{"compound": "hexagonal CdTe", "system": "Zn substituting for Cd, 1/18 substitution", "method": "r²SCAN", "substitution energy [eV]": 0.1}
{"compound": "BaSr2Cu", "space_group": "R3m", "system": "Sc substituting for Sr (site 1 of 2), 1 in 14", "method": "r²SCAN+SOC", "remark": "doubtful: it includes the strain energy of another functional's geometry", "substitution energy [eV]": 0.7}
{"compound": "Hf6In2S", "space_group": "Fm-3m, No. 225", "system": "Zn substituting for In, 1/8 substitution", "method": "r²SCAN+SOC", "substitution energy [eV]": 1.0}
{"compound": "B2 PdAl", "space_group": "Pm-3m, No. 221", "system": "Ge substituting for Al, 1/16 substitution", "method": "optB88-vdW", "remark": "doubtful: it includes the strain energy of another functional's geometry", "substitution energy [eV]": 1.6}
{"compound": "Be2GeSiP4", "space_group": "I-4, No. 82", "system": "Sn substituting for P, 1/16 substitution", "method": "PBEsol", "substitution energy [eV]": 2.1}
{"compound": "ε-Fe5Al8", "system": "Mo substituting for Al (12-fold site), 1/16 substitution", "method": "HSE06", "remark": "doubtful: it includes the strain energy of another functional's geometry", "substitution energy [eV]": 0.8}
{"compound": "2H-CuAlO2", "space_group": "P63/mmc", "system": "Li substituting for Cu, 1 in 8", "method": "HSE06", "remark": "doubtful: it includes the strain energy of another functional's geometry", "substitution energy [eV]": -1.8}
{"compound": "lakargiite (CaZrO3)", "system": "Au substituting for Zr, 1/8 substitution", "method": "MACE-MPA-0 (machine-learned potential)", "substitution energy [eV]": 10.9}
{"compound": "Cd2GeSiP4", "space_group": "I-4, No. 82", "system": "Hg substituting for Cd (site 2 of 2), 1/10 substitution", "method": "PBEsol", "substitution energy [eV]": 0.4}
{"compound": "orthorhombic AgCNS", "space_group": "Pnnm", "system": "Se substituting for Ag, 1 in 8", "method": "r²SCAN", "substitution energy [eV]": 1.9}
{"compound": "Bi2Si3O9", "space_group": "P63/m", "system": "H substituting for O (next to 2 Si), 1 in 18", "method": "MACE-MPA-0 (machine-learned potential)", "substitution energy [eV]": 4.7}
{"compound": "La2Au3Ag", "space_group": "Fmmm", "system": "In substituting for Au (site 1 of 2), 1 in 18", "method": "SG4", "remark": "doubtful: it includes the strain energy of another functional's geometry", "substitution energy [eV]": -0.1}
{"compound": "Rb2Zn3S4", "space_group": "Ibam", "system": "Sb substituting for S, 1 in 16", "method": "r²SCAN", "substitution energy [eV]": 3.1}
{"compound": "ScInN2", "space_group": "Pmc21", "system": "Ti substituting for Sc, 1 in 8", "method": "MACE-MPA-0 (machine-learned potential)", "substitution energy [eV]": 0.4}
{"compound": "La8P3NS3", "space_group": "R-3m, No. 166", "system": "Te substituting for S, 1/6 substitution", "method": "r²SCAN", "substitution energy [eV]": 1.7}
{"compound": "InGa3N4", "space_group": "R3m", "system": "Zn substituting for In, 1 in 4", "method": "PBEsol", "substitution energy [eV]": 0.5}
{"compound": "Sr2NiPoO6", "space_group": "C2/m, No. 12", "system": "Se substituting for O (5-fold site), 1/18 substitution", "method": "r²SCAN", "substitution energy [eV]": 3.6}
{"compound": "Cs2AgAuCl2Br4", "space_group": "I4/mmm, No. 139", "system": "I substituting for Cl, 1/8 substitution", "method": "AM05", "remark": "doubtful: it includes the strain energy of another functional's geometry", "substitution energy [eV]": 0.5}
{"compound": "K2Mg2AsBi", "space_group": "P4mm, No. 99", "system": "Cu substituting for Mg, 1/8 substitution", "method": "r²SCAN", "substitution energy [eV]": 1.9}
{"compound": "Ti3NbGe8", "space_group": "C222, No. 21", "system": "vanadium substituting for Nb, 1/4 substitution", "method": "HSE06", "substitution energy [eV]": 0.8}
{"compound": "Hf2SnS4Se2", "space_group": "P3m1, No. 156", "system": "Bi substituting for S (site 4 of 4), 1/16 substitution", "method": "r²SCAN+D3(BJ)", "substitution energy [eV]": 3.7}
{"compound": "cubic Laves phase NbCr2", "system": "As substituting for Cr, 1/16 substitution", "method": "MS1", "substitution energy [eV]": -1.8}
{"compound": "RuRhCoAl3", "space_group": "P3m1, No. 156", "system": "Si substituting for Al (next to 6 Al, 3 Co, 2 Rh and 3 Ru), 1/18 substitution", "method": "r²SCAN+rVV10", "remark": "doubtful: it includes the strain energy of another functional's geometry", "substitution energy [eV]": 0.0}
{"compound": "1T'-TaTe2", "space_group": "C2/m", "system": "Se substituting for Te (site 3 of 3), 1 in 18", "method": "r²SCAN+SOC", "remark": "doubtful: it includes the strain energy of another functional's geometry", "substitution energy [eV]": -0.8}